Simulation summary

P42/nmc tetragonal ZrO₂, Ca on 3.12% of cation sites, compensating O vacancies on 1.56% of O sites, in-plane cell vectors of the polar phase's (111) plane scaled by +1% biaxial strain, own orientation of lowest energy, one special quasi-random Zr₃₁CaO₆₃ cell
functional: DFT (r2SCAN)
remark: not checked against measurements
average ion-clamped dielectric constant ε∞: 4.99

cation-codoped polar orthorhombic ZrO₂ containing Sr (3.12% of cation sites) and Mo (3.12% of cation sites), fully relaxed, single Zr₃₀SrMoO₆₄ SQS
functional: r²SCAN+rVV10
remark: not checked against measurements
average ion-clamped dielectric constant ε∞: 5.13

monoclinic (P21/c) HfO2 with Y on 3.12% of the cation sites and Nb on 3.12% of the cation sites, stress-free, one quasi-random Hf30YNbO64 cell
functional: DFT (r2SCAN)
remark: not checked against measurements
average ion-clamped dielectric constant ε∞: 4.59

polar orthorhombic (Pca21) ZrO2 with Al on 6.25% of the cation sites, Gd on 6.25% of the cation sites and compensating vacancies on 3.12% of the O sites, stress-free, one quasi-random Zr28Al2Gd2O62 cell
functional: DFT (LDA)
remark: not checked against measurements; a more distorted form of the stress-free polar phase is lower
average ion-clamped dielectric constant ε∞: 5.27